DFT results

Compound & Symmetry & Case & Theory & Remark & Electronic DOS in a window of about ±0.4 eV centered on the Fermi energy [states/eV per atom] & Spin polarisation of the electronic states near the Fermi level [%] \\
\hline
TaV3O8 & Cmmm & +1.6% biaxial strain in the (100) plane, other dimensions held & DFT (PBEsol) & doubtful: the average over energy may be far from the value at the Fermi level itself, and can even change the other way & 0.459 & 94.53 \\